We ran transition-state theory on optB88-vdW//r2SCAN+rVV10 on the reaction [C4H9O3P]H* + Ru(EtCp)2 → [C4H9O3P]Ru(EtCp)* + EtCpH (Ru(EtCp)2 = bis(ethylcyclopentadienyl)ruthenium) at a full inhibitor layer of butylphosphonic acid (bound by BuPO3H2 + OH* → PC4H10O3* + H2O; 0.7 per nm²) on methylated amorphous SiO2 with 2.8 Si-CH3/nm² and 1.4 OH/nm² (model of SiOCH) (1.45 nm² surface unit cell, gas-phase pressure of 10 Pa) (remark: not checked against measurements; one patch of a glass that a learned potential made; the slab may have a lower form; with estimated vibrations) and found that its log₁₀ of the net reaction rate per surface site (s⁻¹) at 150 °C, side reactions ignored is -10.1, its log₁₀ of the net reaction rate per surface site (s⁻¹) at 250 °C, side reactions ignored is -8.1 and its log₁₀ of the net reaction rate per surface site (s⁻¹) at 350 °C, side reactions ignored is -6.9.